First-principles data

Ru on the Al site at the Σ5 (210)[001] symmetric tilt grain boundary of L1_2 Al₃Sc, 2.68 solute atoms per nm² by LAK + Landauer transport (remark: the same calculation in r2SCAN missed its lab check on pure metals' clean boundaries; may not be converged) → specific resistance added to the clean boundary's 1.08 fΩ m², specific resistance 2.64 fΩ m², mean electron reflection probability 60.3 %, Landauer conductance per area 0.2281 ×10¹⁵ S/m²
amorphous Ga-Zn-O with Ga:Zn = 1:1, Zn atom (bonded to 4 O at 1.93 to 2.03 Å), defect-free, quenched sample 1 by HSE06 on r2SCAN geometries (remark: such values missed their lab check; a learned potential made the glass) → quadrupole coupling C_Q of ⁶⁷Zn -11.2 MHz
amorphous Si₃N₄ with 4.3 × 10¹⁴ F/cm² and 4.3 × 10¹⁴ NH/cm², reaction F* + BuSH → SBu* + HF (BuSH = butanethiol), 1.16 nm² cell, gas at 10 Pa by transition-state theory on HSE06-D3(BJ)//r2SCAN+rVV10 (remark: r2SCAN+rVV10 missed its lab check on sticking probabilities; its edge-sharing tetrahedra may be unusually reactive; one patch of a glass that a learned potential made; the slab has a lower form) → Arrhenius activation energy of the reaction from the adsorbed state (250 °C) 1.86 eV, log10 of the rate constant of the reaction from the adsorbed state in s⁻¹ (250 °C) -6.7, log10 of the reverse rate constant in s⁻¹ (250 °C) 2.9, log10 of the reaction probability per collision (250 °C) -16.8
O adsorbed on Si-terminated Mo₃Si(110), the most weakly bound atom of an adsorbed layer of 4.4 O atoms/nm² (3 per cell), with the others left on the surface, most stable site by rev-vdW-DF2 → height of O above the clean surface's top atoms 0.62 Å, distance from O to the nearest Si 1.66 Å, distance from O to the nearest Mo 2.07 Å, distance from O to the nearest other O of the layer 2.80 Å, Bader charge of O -1.34 e
hydroxylated α-Al₂O₃(1-102) slab bearing 4.1 terminal and 4.1 bridged OH per square nanometer of surface, band of the O-H stretch of hydrogen-bonded OH bonded to three Al (5 modes per cell), 1.2 nm² cell by r2SCAN+rVV10 (remark: such values missed their lab check in r2SCAN+rVV10) → harmonic wavenumber of the band's lowest mode 2855 cm-1, harmonic wavenumber of the band's highest mode 2866 cm-1
wurtzite Al₀.₇₅Sc₀.₂₅N with 4.17% B on the cation sublattice, stress-free, one quasi-random Al34Sc12B2N48 cell by r2SCAN+rVV10 → volume per cation site 22.00 Å³, c/a ratio 1.550, mean internal parameter u 0.3916
amorphous mixed oxide of indium, gallium and zinc in the atomic proportions 5:1:6, In atom (bonded to 6 O; to 5 O without the defect; 2.93 Å from the defect) at an O vacancy (charge 0; the missing O was bonded to 3 In and 1 Zn; nearest metals In at 1.5 Å, Zn at 1.8 Å, In at 2.3 Å, In at 2.9 Å and Zn at 3.3 Å) by DFT-r2SCAN (remark: such values missed their lab check, which had only other elements; a learned potential made the glass; the sign means little, as η is near 1) → quadrupole coupling C_Q of ¹¹⁵In -308 MHz, field-gradient asymmetry η 0.94
N_O defect in a-In-Ga-Zn-O with a cation ratio of In:Ga:Zn = 3:1:1 by DD-PBE0 (remark: a learned potential made the glass; not checked against measurements, and a related check on crystals missed) → standard deviation over sites of the transition level (+1/-1) 0.32 eV, standard deviation over sites of the transition level above valence band (+1/-1) 0.29 eV
isolated N⁰–Sc⁰ atom pair, lowest electronic state found, relative to the separate atoms by scalar-relativistic LDA (remark: not checked against measurements; the basis may hold a barely bound electron too tightly) → interaction energy (0.5 Å apart) 381.4 eV
gaseous WF2Cl, name: chlorodifluorotungsten by PBE0-D3(BJ)//ωB97X-D3(BJ) (remark: not checked against measurements; a ground state's spin is unsure) → adiabatic ionization energy 8.39 eV
H-covered, 2×2-reconstructed InP(001) surface, reaction H(g) + H* → H2(g) (abstraction by a radical) at a surface P atom, one H on each dimer, 1.39 nm² cell by r2SCAN+rVV10 → zero-point correction to the reaction energy (from the separated reactants to the separated products) 0.04 eV
diamond cubic Si (Fd-3m, cubic), Al interstitial migration, path: the lowest for long-range travel, charge +1 by DFT-r2SCAN → migration barrier 1.26 eV
hexagonal Ti₅Si₃ (P6₃/mcm, hexagonal), Zn_Si center, rich limits set by the pure elements or spontaneous vacancies, ignoring other compounds by PBEsol on r2SCAN geometries (remark: not checked against measurements) → solution energy (Ti-rich, Zn from bulk Zn) -0.26 eV, solution energy (Si-rich, Zn from bulk Zn) 1.98 eV
SrPd5 (P6/mmm), r2SCAN structure by DFT-PBEsol → product ρλ of resistivity and mean free path (constant mean free path, along a) 12.6 ×10⁻¹⁶ Ω m², product ρλ of resistivity and mean free path (constant mean free path, along c) 7.16 ×10⁻¹⁶ Ω m², product ρλ of resistivity and mean free path (constant mean free path, from the conductivity's mean over directions) 10.0 ×10⁻¹⁶ Ω m²
aqueous reaction H3PO4 + [Si(OH)3(OAl(OH)3)]⁻ → [P(O)(OH)2(OAl(OH)3)]⁻ + Si(OH)4, undissociated molecules at 1 mol/L in pure water, no explicit solvent by DLPNO-CCSD(T)/CBS//B3LYP-D4 plus ωB97M-V/SMD solvation (remark: checked against only a few measurements) → Gibbs energy of reaction at 25 °C -32.7 kJ/mol
phosphorus-doped 4H-SiC (P6_3mc) containing 1.0×10²¹ cm⁻³ of substitutional P_Si (2.08% of that sublattice), periodic array of neutral dopants, site beside 4 C (quasi-cubic), at the undoped r2SCAN lattice, site symmetry 3m by DFT-r2SCAN (remark: the same calculation in HSE06 missed its lab check; another form is close in energy, and other methods may prefer it) → change from spin-orbit coupling in the optical effective mass (undoped host with as many electrons in rigid bands) 0.0 %